{"compound": "TlY2PuO8", "space_group": "Cmmm", "method": "r2SCAN shifted to the HSE06 gap", "direct-transition absorption onset at α = 1 × 10⁴ cm⁻¹ [eV]": 3.08, "theoretical absorption onset relative to the band gap [eV]": 0.21, "direct-transition absorption onset at α = 10 × 10⁴ cm⁻¹ [eV]": 3.31, "α_dir(589 nm) [per μm]": 0.00, "ideal PCE at 0.5 μm absorber thickness (direct transitions only) [%]": 3.7}
{"compound": "C1 Dy1 N2 O2 Tm1", "space_group": "P3m1", "method": "r2SCAN shifted to the HSE06 gap", "remark": "4f levels left out", "direct-transition absorption onset at α = 1 × 10⁴ cm⁻¹ [eV]": 6.05, "theoretical absorption onset relative to the band gap [eV]": 0.82, "direct-transition absorption onset at α = 10 × 10⁴ cm⁻¹ [eV]": 6.38, "α_dir(589 nm) [per μm]": 0.00, "ideal PCE at 0.5 μm absorber thickness (direct transitions only) [%]": 0.0}
{"compound": "Zr(SeO4)2", "space_group": "Pnma", "method": "r2SCAN shifted to the HSE06 gap", "direct-transition absorption onset at α = 1 × 10⁴ cm⁻¹ [eV]": 5.62, "theoretical absorption onset relative to the band gap [eV]": 0.74, "direct-transition absorption onset at α = 10 × 10⁴ cm⁻¹ [eV]": 6.13, "α_dir(589 nm) [per μm]": 0.00, "ideal PCE at 0.5 μm absorber thickness (direct transitions only) [%]": 0.0}
{"compound": "NiAl2O4", "space_group": "Cm", "method": "r2SCAN+U shifted to the HSE06 gap", "direct-transition absorption onset at α = 1 × 10⁴ cm⁻¹ [eV]": 4.26, "theoretical absorption onset relative to the band gap [eV]": 0.27, "direct-transition absorption onset at α = 10 × 10⁴ cm⁻¹ [eV]": 5.90, "α_dir(589 nm) [per μm]": 0.00, "ideal PCE at 0.5 μm absorber thickness (direct transitions only) [%]": 0.0}
{"compound": "Mo1 O5 V1", "space_group": "P4/n", "method": "r2SCAN+U+rVV10 shifted to the HSE06 gap", "direct-transition absorption onset at α = 1 × 10⁴ cm⁻¹ [eV]": 3.24, "theoretical absorption onset relative to the band gap [eV]": 0.10, "direct-transition absorption onset at α = 10 × 10⁴ cm⁻¹ [eV]": 3.64, "α_dir(589 nm) [per μm]": 0.00, "ideal PCE at 0.5 μm absorber thickness (direct transitions only) [%]": 2.5}
{"compound": "K1 Ra1 S4 Ta1", "space_group": "P2₁/m", "method": "r2SCAN+rVV10 shifted to the HSE06 gap", "direct-transition absorption onset at α = 1 × 10⁴ cm⁻¹ [eV]": 3.80, "theoretical absorption onset relative to the band gap [eV]": 0.26, "direct-transition absorption onset at α = 10 × 10⁴ cm⁻¹ [eV]": 3.96, "α_dir(589 nm) [per μm]": 0.00, "ideal PCE at 0.5 μm absorber thickness (direct transitions only) [%]": 0.3}
{"compound": "Bi1 Br6 K3", "space_group": "P2₁/c", "method": "r2SCAN shifted to the HSE06 gap + SOC", "direct-transition absorption onset at α = 1 × 10⁴ cm⁻¹ [eV]": 3.43, "theoretical absorption onset relative to the band gap [eV]": 0.06, "direct-transition absorption onset at α = 10 × 10⁴ cm⁻¹ [eV]": 3.43, "α_dir(589 nm) [per μm]": 0.00, "ideal PCE at 0.5 μm absorber thickness (direct transitions only) [%]": 1.5}
{"compound": "monoclinic Na₄P₄O₁₂·4H₂O", "method": "r2SCAN shifted to the HSE06 gap", "direct-transition absorption onset at α = 1 × 10⁴ cm⁻¹ [eV]": 7.75, "theoretical absorption onset relative to the band gap [eV]": 0.56, "direct-transition absorption onset at α = 10 × 10⁴ cm⁻¹ [eV]": 8.98, "α_dir(589 nm) [per μm]": 0.00, "ideal PCE at 0.5 μm absorber thickness (direct transitions only) [%]": 0.0}
{"compound": "orthorhombic SrSnO₃", "space_group": "Pnma", "method": "r2SCAN shifted to the HSE06 gap", "direct-transition absorption onset at α = 1 × 10⁴ cm⁻¹ [eV]": 4.04, "theoretical absorption onset relative to the band gap [eV]": 0.50, "direct-transition absorption onset at α = 10 × 10⁴ cm⁻¹ [eV]": 4.48, "α_dir(589 nm) [per μm]": 0.00, "ideal PCE at 0.5 μm absorber thickness (direct transitions only) [%]": 0.0}
{"compound": "C₂₀H₁₈Br₂O₄", "space_group": "P1̄", "method": "r2SCAN+rVV10 shifted to the HSE06 gap", "direct-transition absorption onset at α = 1 × 10⁴ cm⁻¹ [eV]": 3.79, "theoretical absorption onset relative to the band gap [eV]": 0.13, "direct-transition absorption onset at α = 10 × 10⁴ cm⁻¹ [eV]": 3.84, "α_dir(589 nm) [per μm]": 0.00, "ideal PCE at 0.5 μm absorber thickness (direct transitions only) [%]": 0.3}
{"compound": "Cr3 Fe1 O8 Zn2", "space_group": "R3̄m", "method": "r2SCAN+U shifted to the HSE06 gap", "direct-transition absorption onset at α = 1 × 10⁴ cm⁻¹ [eV]": 3.49, "theoretical absorption onset relative to the band gap [eV]": 0.11, "direct-transition absorption onset at α = 10 × 10⁴ cm⁻¹ [eV]": 4.54, "α_dir(589 nm) [per μm]": 0.00, "ideal PCE at 0.5 μm absorber thickness (direct transitions only) [%]": 1.3}
{"compound": "C₆H₁₆CdN₂O₁₁", "space_group": "C2/c", "method": "r2SCAN+rVV10 shifted to the HSE06 gap", "direct-transition absorption onset at α = 1 × 10⁴ cm⁻¹ [eV]": 5.36, "theoretical absorption onset relative to the band gap [eV]": 0.06, "direct-transition absorption onset at α = 10 × 10⁴ cm⁻¹ [eV]": 5.60, "α_dir(589 nm) [per μm]": 0.00, "ideal PCE at 0.5 μm absorber thickness (direct transitions only) [%]": 0.0}
{"compound": "Zn2CrSbO6", "space_group": "P21/m", "method": "r2SCAN+U shifted to the HSE06 gap", "direct-transition absorption onset at α = 1 × 10⁴ cm⁻¹ [eV]": 4.00, "theoretical absorption onset relative to the band gap [eV]": 0.82, "direct-transition absorption onset at α = 10 × 10⁴ cm⁻¹ [eV]": 4.60, "α_dir(589 nm) [per μm]": 0.00, "ideal PCE at 0.5 μm absorber thickness (direct transitions only) [%]": 0.1}
{"compound": "C₂₀H₂₀N₄O₆S₂", "space_group": "P1̄", "method": "r2SCAN+rVV10 shifted to the HSE06 gap", "direct-transition absorption onset at α = 1 × 10⁴ cm⁻¹ [eV]": 3.88, "theoretical absorption onset relative to the band gap [eV]": 0.04, "direct-transition absorption onset at α = 10 × 10⁴ cm⁻¹ [eV]": 3.89, "α_dir(589 nm) [per μm]": 0.00, "ideal PCE at 0.5 μm absorber thickness (direct transitions only) [%]": 0.1}
{"compound": "Mo2 Nd1 O8 Tl1", "space_group": "P4/nnc", "method": "r2SCAN shifted to the HSE06 gap", "remark": "4f levels left out", "direct-transition absorption onset at α = 1 × 10⁴ cm⁻¹ [eV]": 4.68, "theoretical absorption onset relative to the band gap [eV]": 0.08, "direct-transition absorption onset at α = 10 × 10⁴ cm⁻¹ [eV]": 5.00, "α_dir(589 nm) [per μm]": 0.00, "ideal PCE at 0.5 μm absorber thickness (direct transitions only) [%]": 0.0}
{"compound": "Sr2Ga2F10·H2O", "space_group": "Cmce", "method": "r2SCAN shifted to the HSE06 gap", "direct-transition absorption onset at α = 1 × 10⁴ cm⁻¹ [eV]": 8.52, "theoretical absorption onset relative to the band gap [eV]": 0.38, "direct-transition absorption onset at α = 10 × 10⁴ cm⁻¹ [eV]": 9.16, "α_dir(589 nm) [per μm]": 0.00, "ideal PCE at 0.5 μm absorber thickness (direct transitions only) [%]": 0.0}
{"compound": "Fr2 I3 K1", "space_group": "P3̄m1", "method": "r2SCAN shifted to the HSE06 gap + SOC", "direct-transition absorption onset at α = 1 × 10⁴ cm⁻¹ [eV]": 4.31, "theoretical absorption onset relative to the band gap [eV]": 0.04, "direct-transition absorption onset at α = 10 × 10⁴ cm⁻¹ [eV]": 5.15, "α_dir(589 nm) [per μm]": 0.00, "ideal PCE at 0.5 μm absorber thickness (direct transitions only) [%]": 0.0}
{"compound": "F5 Sn1 W1", "space_group": "C2/c", "method": "r2SCAN+U shifted to the HSE06 gap", "direct-transition absorption onset at α = 1 × 10⁴ cm⁻¹ [eV]": 3.43, "theoretical absorption onset relative to the band gap [eV]": 0.60, "direct-transition absorption onset at α = 10 × 10⁴ cm⁻¹ [eV]": 4.59, "α_dir(589 nm) [per μm]": 0.00, "ideal PCE at 0.5 μm absorber thickness (direct transitions only) [%]": 1.9}
{"compound": "Br3 Cl1 Mn1 Tl2", "space_group": "Immm", "method": "r2SCAN+U+rVV10 shifted to the HSE06 gap", "direct-transition absorption onset at α = 1 × 10⁴ cm⁻¹ [eV]": 4.35, "theoretical absorption onset relative to the band gap [eV]": 0.25, "direct-transition absorption onset at α = 10 × 10⁴ cm⁻¹ [eV]": 4.75, "α_dir(589 nm) [per μm]": 0.00, "ideal PCE at 0.5 μm absorber thickness (direct transitions only) [%]": 0.0}
{"compound": "F1 O4 Sb3", "space_group": "Cc", "method": "r2SCAN shifted to the HSE06 gap", "direct-transition absorption onset at α = 1 × 10⁴ cm⁻¹ [eV]": 3.81, "theoretical absorption onset relative to the band gap [eV]": 0.16, "direct-transition absorption onset at α = 10 × 10⁴ cm⁻¹ [eV]": 4.37, "α_dir(589 nm) [per μm]": 0.00, "ideal PCE at 0.5 μm absorber thickness (direct transitions only) [%]": 0.2}
{"compound": "In1 P2 S7 Tl1", "space_group": "C2", "method": "r2SCAN+rVV10 shifted to the HSE06 gap", "direct-transition absorption onset at α = 1 × 10⁴ cm⁻¹ [eV]": 3.22, "theoretical absorption onset relative to the band gap [eV]": 0.32, "direct-transition absorption onset at α = 10 × 10⁴ cm⁻¹ [eV]": 3.78, "α_dir(589 nm) [per μm]": 0.00, "ideal PCE at 0.5 μm absorber thickness (direct transitions only) [%]": 2.7}
{"compound": "O24 P6 Sn3 W1", "space_group": "R3", "method": "r2SCAN shifted to the HSE06 gap", "direct-transition absorption onset at α = 1 × 10⁴ cm⁻¹ [eV]": 4.27, "theoretical absorption onset relative to the band gap [eV]": 0.06, "direct-transition absorption onset at α = 10 × 10⁴ cm⁻¹ [eV]": 4.52, "α_dir(589 nm) [per μm]": 0.00, "ideal PCE at 0.5 μm absorber thickness (direct transitions only) [%]": 0.0}
{"compound": "Cs1 Cu2 F8 Rb1", "space_group": "I4̄", "method": "r2SCAN shifted to the HSE06 gap", "direct-transition absorption onset at α = 1 × 10⁴ cm⁻¹ [eV]": 4.06, "theoretical absorption onset relative to the band gap [eV]": 0.13, "direct-transition absorption onset at α = 10 × 10⁴ cm⁻¹ [eV]": 4.82, "α_dir(589 nm) [per μm]": 0.00, "ideal PCE at 0.5 μm absorber thickness (direct transitions only) [%]": 0.0}
{"compound": "H9 Li15 N8", "space_group": "Pc", "method": "r2SCAN shifted to the HSE06 gap", "direct-transition absorption onset at α = 1 × 10⁴ cm⁻¹ [eV]": 4.02, "theoretical absorption onset relative to the band gap [eV]": 0.12, "direct-transition absorption onset at α = 10 × 10⁴ cm⁻¹ [eV]": 4.69, "α_dir(589 nm) [per μm]": 0.00, "ideal PCE at 0.5 μm absorber thickness (direct transitions only) [%]": 0.0}
{"compound": "La1 O4 U1", "space_group": "R3̄m", "method": "r2SCAN+U shifted to the HSE06 gap", "direct-transition absorption onset at α = 1 × 10⁴ cm⁻¹ [eV]": 3.02, "theoretical absorption onset relative to the band gap [eV]": 0.19, "direct-transition absorption onset at α = 10 × 10⁴ cm⁻¹ [eV]": 4.64, "α_dir(589 nm) [per μm]": 0.00, "ideal PCE at 0.5 μm absorber thickness (direct transitions only) [%]": 3.6}
{"compound": "C15H10Br4N2", "space_group": "P-1", "method": "r2SCAN+rVV10 shifted to the HSE06 gap", "direct-transition absorption onset at α = 1 × 10⁴ cm⁻¹ [eV]": 3.42, "theoretical absorption onset relative to the band gap [eV]": 0.09, "direct-transition absorption onset at α = 10 × 10⁴ cm⁻¹ [eV]": 4.25, "α_dir(589 nm) [per μm]": 0.00, "ideal PCE at 0.5 μm absorber thickness (direct transitions only) [%]": 1.0}
{"compound": "K3Sr(CO3)(PO4)", "space_group": "P21/m", "method": "r2SCAN shifted to the HSE06 gap", "direct-transition absorption onset at α = 1 × 10⁴ cm⁻¹ [eV]": 7.30, "theoretical absorption onset relative to the band gap [eV]": 1.35, "direct-transition absorption onset at α = 10 × 10⁴ cm⁻¹ [eV]": 8.41, "α_dir(589 nm) [per μm]": 0.00, "ideal PCE at 0.5 μm absorber thickness (direct transitions only) [%]": 0.0}
{"compound": "Ag2 Bi1 Cl6 Rb1", "space_group": "R3", "method": "r2SCAN+rVV10 shifted to the HSE06 gap", "direct-transition absorption onset at α = 1 × 10⁴ cm⁻¹ [eV]": 4.09, "theoretical absorption onset relative to the band gap [eV]": 0.22, "direct-transition absorption onset at α = 10 × 10⁴ cm⁻¹ [eV]": 4.44, "α_dir(589 nm) [per μm]": 0.00, "ideal PCE at 0.5 μm absorber thickness (direct transitions only) [%]": 0.0}
{"compound": "C8H8Br2O6", "space_group": "P21/c", "method": "r2SCAN+rVV10 shifted to the HSE06 gap", "direct-transition absorption onset at α = 1 × 10⁴ cm⁻¹ [eV]": 3.69, "theoretical absorption onset relative to the band gap [eV]": 0.04, "direct-transition absorption onset at α = 10 × 10⁴ cm⁻¹ [eV]": 3.93, "α_dir(589 nm) [per μm]": 0.00, "ideal PCE at 0.5 μm absorber thickness (direct transitions only) [%]": 0.5}
{"compound": "CaSiO3", "space_group": "Imma", "method": "r2SCAN shifted to the HSE06 gap", "direct-transition absorption onset at α = 1 × 10⁴ cm⁻¹ [eV]": 6.99, "theoretical absorption onset relative to the band gap [eV]": 1.00, "direct-transition absorption onset at α = 10 × 10⁴ cm⁻¹ [eV]": 8.23, "α_dir(589 nm) [per μm]": 0.00, "ideal PCE at 0.5 μm absorber thickness (direct transitions only) [%]": 0.0}
{"compound": "H1 La1 O2", "space_group": "P2₁/m", "method": "r2SCAN shifted to the HSE06 gap", "direct-transition absorption onset at α = 1 × 10⁴ cm⁻¹ [eV]": 5.93, "theoretical absorption onset relative to the band gap [eV]": 0.51, "direct-transition absorption onset at α = 10 × 10⁴ cm⁻¹ [eV]": 6.30, "α_dir(589 nm) [per μm]": 0.00, "ideal PCE at 0.5 μm absorber thickness (direct transitions only) [%]": 0.0}
{"compound": "C₁₈H₉Cl₂N₃O₃", "space_group": "P1̄", "method": "r2SCAN+rVV10 shifted to the HSE06 gap", "direct-transition absorption onset at α = 1 × 10⁴ cm⁻¹ [eV]": 3.98, "theoretical absorption onset relative to the band gap [eV]": 0.06, "direct-transition absorption onset at α = 10 × 10⁴ cm⁻¹ [eV]": 4.17, "α_dir(589 nm) [per μm]": 0.00, "ideal PCE at 0.5 μm absorber thickness (direct transitions only) [%]": 0.0}